Simulation summary

Task: estimate the r2SCAN meta-GGA result for BiMgO2Br (P21/m).
Answer: volume per atom 20 A^3/atom

Task: estimate the r2SCAN+rVV10 result for Mg(BH4)2 (P42nm).
Answer: mass per unit volume 0.97 g/cm3, decomposition energy (negative if stable) 25 meV/atom and cohesive energy of the solid 3.23 eV atom⁻¹
As measured, it has a density of 0.987 g/cm³ (δ).